Within LDA+U, by the generalised Bloch theorem, monoclinic Mg13Cd2Zn3Ni3O21 (space group Cm, No. 8) is found to have a GBT spin-spiral energy gain ΔE vs. the lowest collinear state of 1.1 meV per magnetic atom and a real-space period of the spiral magnetic order using the generalised Bloch theorem of 12 Å.
Within DFT (r2SCAN), trigonal RbKBa5MgFe4W2O19 (space group P3m1, No. 156) is found to have a magnetization M of 0.00 μB/atom.
orthorhombic Cs4SrCdTe4(211) surface (space group I222, No. 23) was studied in r2SCAN+rVV10, where its specific surface energy equals 0.29 J/m^2.
tetragonal Sr3ScInSb4 (space group P-4m2, No. 115) was studied in DFT (r2SCAN), where its mass density equals 5.18 g/cc, its energy relative to competing phases equals 239 meV/atom, its cohesive energy equals 3.29 eV per atom and its density of states at the Fermi level equals 0.70 per eV per atom.